Simulation summary

AlRhPd2 [P4/mmm] by r²SCAN+rVV10 → near-Fermi-level density of states (DOS, window half-width ≈ 0.2 eV) 0.887 states/eV per atom, mean Fermi speed 3.933 10⁵ m/s
ScPtRhIn [F-43m] by HSE06 → near-Fermi-level density of states (DOS, window half-width ≈ 0.2 eV) 0.600 states/eV per atom, mean Fermi speed 5.843 10⁵ m/s
GaAu2Mn [Fm-3m], ε_[110] = -1.2%, uniaxial by BLYP → near-Fermi-level density of states (DOS, window half-width ≈ 0.2 eV) 0.424 states/eV per atom, mean Fermi speed 7.659 10⁵ m/s, spin polarization near E_F -19.33 %, maximum atom-resolved spin moment 3.973 μB
Cu3BaO4 [Cmmm], ε_[001] = +3%, uniaxial by BEEF-vdW → near-Fermi-level density of states (DOS, window half-width ≈ 0.2 eV) 0.282 states/eV per atom, spin polarization near E_F 10.47 %, maximum atom-resolved spin moment 0.320 μB, elastic strain energy 2.171 meV/atom, applied uniaxial stress (σ > 0 for tension) 1.670 GPa